[DFT (r2SCAN)] Li5Nb5O24W3 [R3]: electronic permittivity = 5.06, lowest optical vibration at Γ = 77 cm⁻¹, highest vibration at Γ, with the longitudinal shift = 969 cm⁻¹, mean frequency of the polar vibrations = 180 cm⁻¹
[hybrid DFT (HSE06)] Li2PbO3 [C2/c]: net magnetic moment = 0.0 μB per atom
[DFT (r2SCAN)] Ni3Al7 [Im-3m]: formation energy = -0.5 eV per atom
[BSE on r²SCAN] AlF6LiRb2 [Fm-3m]: linear dichroism of the Li K edge = 0.000 Mb, depth of the Li K edge's first peak under the conduction band by the Bethe-Salpeter equation = 1.9 eV
[isotropic Eliashberg theory in PBEsol] Sc2NH2 [P-3m1]: superconducting temperature by isotropic Eliashberg theory = 0.0 K
[DFT (r2SCAN)] LiLaCdSb2 [P3m1] (remark: without LO-TO splitting): highest zone-center phonon frequency = 276 cm⁻¹
[DFT (r2SCAN)] B2Ba2O6Sn [C2/m]: density-of-states mass of the electrons = 1.55 mₑ, electron mass in the lightest direction = 0.64 mₑ, electron mass in the heaviest direction = 2.07 mₑ, electrons' distance to the next band at their edge = 1.10 eV, density-of-states mass of the holes = 3.46 mₑ, hole mass in the lightest direction = 0.62 mₑ
[a learned potential, on a structure that the potential relaxed and DFT didn't] CPTa8Te8 [P422]: volume by a learned potential, on a structure that it relaxed and DFT didn't = 27.91 Å³ per atom, formation energy by a learned potential, on a structure that it relaxed and DFT didn't = -0.412 eV per atom, energy above rivals by a learned potential, on a structure that it relaxed and DFT didn't = 165 meV per atom